compound & symmetry & theory & E$_{f}$ [eV atom⁻¹] \\
\hline
La$_{2}$Ru$_{2}$Ir$_{2}$AsP$_{3}$ & C2 & HSE & -1.15 \\
Ni7GaP2 & I4/mmm & GGA-PBEsol & -0.51 \\